First-principles data

GGA-PBEsol predicts that NdMo₆S₈ (neodymium molybdenum sulfide) [No. 148] has an electronic DOS in a window of about ±0.4 eV centered on the Fermi energy of 0.704 states/eV per atom, an electron spin polarization in an energy window around EF of 46.43 % and a largest on-site spin moment of 3.044 Bohr magnetons.

MACE-MPA-0 (machine-learned potential) gives RuNi₃Si₈ (ruthenium nickel silicide) [No. 166] an incompressibility of 158 GPa.

HSE gives Pb2SnTiO6 [R3m] a computed smallest direct gap of 4.088 eV.

WC gives Cs₄BiTaCl₁₂ (cesium bismuth tantalum chloride) [No. 166] a harmonic mean of the directional hole effective masses of 2.246 m0.

r²SCAN gives ScLuAl₂O₆ (scandium lutetium aluminum oxide) [No. 14] a unit-cell edge length a of 8.311 Å, a length of lattice vector b of 5.165 Å, a c-axis lattice parameter of 5.185 Å, a crystal density of 5.527 g cm⁻³, an average nearest-neighbour interatomic distance of 1.843 Å and a β angle of the conventional unit cell of 92.98 degrees.

DFT-LDA predicts that WVSe4 [P-6m2] (on the lattice of WVS4) has an electronic DOS in a window of about ±0.2 eV centered on the Fermi energy of 0.514 states/eV per atom and a largest on-site spin moment of 0.000 Bohr magnetons.

GGA-PBEsol predicts that ordered Al₀.₂₅Ga₀.₇₅N [No. 156] has a Voigt–Reuss–Hill shear modulus of 109.5 GPa, a VRH-averaged elastic modulus E of 276.1 GPa, a single-crystal elastic constant C11 of 352.5 GPa, a single-crystal elastic constant C12 of 130.3 GPa and a single-crystal elastic constant C13 of 95.51 GPa.

GGA-PBEsol gives PtNi3Cu2Al4 [P3m1] an electronic DOS in a window of about ±0.2 eV centered on the Fermi energy of 0.516 states/eV per atom.